With PBEsol ΔSCF on HSE06 geometries, we obtain for a Hf atom (bonded to 6 O at 2.05 to 2.30 Å; 2.1 Å from the defect's centre; 4.1 Å into the monoclinic HfO2 from the interface) at an O vacancy (charge 0; 5.9 Å into the monoclinic HfO2 from the interface) in a stack of monoclinic HfO2(001) on amorphous SiO2 (remark: atoms' shifts narrowly missed their lab check; one small model of the interface; the frozen core made Hf's shifts 21% too large in test molecules) a Hf 4f core-level shift relative to the same atom in the defect-free structure of -0.66 eV, a contribution of initial-state effects to the hafnium 4f XPS shift compared with the same atom without the defect of -0.29 eV and a final-state contribution to the Hf 4f core-level shift relative to the same atom without the defect of -0.37 eV. With HSE06 ΔSCF, we obtain for a Hf atom (bonded to 6 O at 1.93 to 2.52 Å; 2.4 Å from the defect's centre; 1.4 Å into the orthorhombic Hf0.5Zr0.5O2 from the interface) at an O vacancy (charge +2; 0.4 Å into the orthorhombic Hf0.5Zr0.5O2 from the interface) in a stack of orthorhombic Hf0.5Zr0.5O2(100) on amorphous SiO2 (remark: atoms' shifts narrowly missed their lab check; one small model of the interface; the alloy is an ordered stand-in; the frozen core made Hf's shifts 21% too large in test molecules; not converged with the cell's size) a Hf 4f core-level shift vs. the average line in pristine orthorhombic Hf0.5Zr0.5O2 of 0.19 eV.